Calculated properties

crystal & symmetry & theory & result \\
\hline
Sr$_{2}$NiCmO$_{6}$ & Fm$\bar{3}$m & r²SCAN+U & energy of formation -2.5 eV/atom \\
GaPtPd$_{3}$ & Pnma & r2SCAN & states at Fermi level with spin-orbit coupling 0.75 per eV per atom \\